DFT results

Formula	System	Method	Remark	log10 of the rate constant from the adsorbed state in s⁻¹ at 250 °C
amorphous SiO2 with 4.1 OH per nm²	reaction AcOH → OAc* + H* (by O-H scission, opening one of the surface's Si-O bonds; AcOH = acetic acid), 1.45 nm² cell, gas at 10 Pa	transition-state theory on HSE06-D3(BJ)//r2SCAN+rVV10	r2SCAN+rVV10 missed its lab check on sticking probabilities; a lower path may exist; one patch of a glass that a learned potential made; the slab has a lower form; with estimated vibrations	-2.6